r²SCAN+rVV10 predicts that yttrium- and germanium-doped Pca2_1 ZrO2 with the two dopants on 6.25% and 3.12% of the cation sites respectively and 1.56% of the O sites vacant for charge compensation (stress-free, single Zr29Y2GeO63 special quasirandom structure, collective polarization reversal through the nonpolar tetragonal intermediate) (remark: not checked against measurements) has a transition-state energy for polarization switching, relative to the initial polar state of 31.9 meV per formula unit, a total energy change on polarization reversal with the dopant configuration frozen of 26.8 meV per formula unit and a c-axis spontaneous polarization, half the polarization change on switching of 43.7 μC/cm2.

rev-vdW-DF2 predicts that CH2 adsorbate on a distorted, bare cubic TaN(100) slab (intact molecule, surface coverage 0.65 nm^-2) (remark: the same calculation in r2SCAN+rVV10 missed its lab check; the thin slab distorts; the surface is metastable, as it has a lower form) has an E_ads (negative for stable adsorption) of -4.21 eV.

rev-vdW-DF2 predicts that CCCCC* → CCC* + C2* on Co/Si-terminated CoSi(100) has a C–C distance at the transition state (breaking bond) of 2.13 Å, a magnitude of the TS imaginary frequency with the slab atoms held fixed of 361 1/cm, a net QTAIM charge on the adsorbate in the transition state of -3.82 e and a zero-point energy correction to the forward activation energy of -0.07 eV.

transition-state theory on ωB97M-V//r²SCAN+rVV10 predicts that the reaction EtSH → SEt* + H* (by S-H scission, opening one of the surface's Si-O bonds; EtSH = ethanethiol) on amorphous SiO2 with 4.1 OH per nm² (1.45 nm² cell, gas at 10 Pa) (remark: r2SCAN+rVV10 missed its lab check on sticking probabilities; a lower path may exist; one patch of a glass that a learned potential made; the slab has a lower form; with estimated vibrations) has a log k (base 10, k in s⁻¹) for the surface reaction from the adsorbed state at 250 °C of -7.4.

PBEsol gives layered hexagonal (held flat) AlN with Sc on 25% of the cation sites (clamped to the wurtzite phase's (0001) plane at -1% biaxial strain, one quasi-random Al36Sc12N48 cell) (remark: not checked against measurements) a unit-cell parameter a of 3.194 Å and a c of 4.493 Å.

PBEsol ΔSCF on r²SCAN geometries gives a complex of substitutional Cl on the O site and substitutional Si on the Al site (ClO–SiAl) in α-Al2O3 (space group #167) (charge 0, atom: Cl with 3 Al at 2.12 to 2.21 Å and 5 O at 2.64 to 2.70 Å, part of the defect) (remark: such values missed their lab check, which had only other elements) a Cl 2p binding energy minus that of chlorine substituting for oxygen in charge state +1 of -1.15 eV.

PBEsol predicts that tetragonal (P42/nmc) Hf0.5Zr0.5O2 with Sc on 6.25% of the cation sites and compensating vacancies on 1.56% of the O sites (stress-free, one quasi-random Hf15Zr15Sc2O63 cell) (remark: the same calculation in r2SCAN+rVV10 missed its lab check; functionals disagree widely) has an εr^S (static, mean) of 62.0, a smallest principal component of the clamped static dielectric tensor of 20.5, a median principal value of the static relative permittivity tensor, constant strain of 76.4 and a largest principal static relative permittivity ε^S of 89.0.

LAK on r²SCAN geometries predicts that an O atom (bonded to 1 In, 1 Ga and 1 Zn; 2.90 Å from the defect) at an O vacancy holding two H (charge +2; as one H on metal and a hydroxyl; the missing O was bonded to 2 In and 1 Ga; nearest metals Ga at 1.7 Å, In at 2.0 Å, In at 2.3 Å, In at 3.6 Å and Zn at 4.6 Å) in InGaZnO4 (amorphous, low density, 4.75 g/cm³) (remark: such values missed their lab check; a learned potential made the glass; the sign means little, as η is near 1) has a ¹⁷O C_Q of -4.65 MHz.